A (001) slab of copper mercury oxide Cu2HgO4 in No. 141 (top layer a half layer of Hg, then 2 O) was studied in r2SCAN, where its filled surface states above valence top equals 0.19 eV, its empty surface states below conduction bottom equals 0.21 eV and its tensile surface stress averaged over directions equals -0.3 N/m.